* isolated neutral As–Nb atom pair, lowest-energy state found, zero impact parameter, as a function of c.m. collision energy: scalar-relativistic MP2 (remark: not checked against measurements) distance of closest approach at 1 eV 1.778 Å, distance of closest approach at 3 eV 1.717 Å, distance of closest approach at 10 eV 1.582 Å, distance of closest approach at 30 eV 1.376 Å, distance of closest approach at 100 eV 1.107 Å, distance of closest approach at 300 eV 0.854 Å
* 5-layer stack of WS2 in AbA CaC BcB CbC BcB stacking, stacking order: bottom → top, anions: uppercase: rev-vdW-DF2 with spin-orbit coupling (remark: not checked against measurements) conduction band edge at a fraction 0.53 of the path from Γ to K with respect to the vacuum level above the slab -4.356 eV, projected weight of the lowest-energy conduction band state on layer 1 from the bottom 5 %, projected weight of the lowest-energy conduction band state on layer 2 from the bottom 21 %, projected weight of the lowest-energy conduction band state on layer 3 from the bottom 45 %, projected weight of the lowest-energy conduction band state on layer 4 from the bottom 18 %, projected weight of the lowest-energy conduction band state on layer 5 from the bottom 12 %
* gaseous OsMe, name: methylosmium: ωB97X-D3(BJ) ZPE 0.901 eV, lowest harmonic frequency 439 cm⁻¹, highest vibrational frequency in the harmonic approximation 3120 cm⁻¹
* tetragonal Al3Ti (space group I4/mmm, no. 139), diffusion of interstitial carbon, highest saddle point for diffusion in the (001) plane, C coordinated by 4 Al and 2 Ti: r2SCAN meta-GGA (remark: rough, from a coarse k-mesh) V_rel 6.8 Å³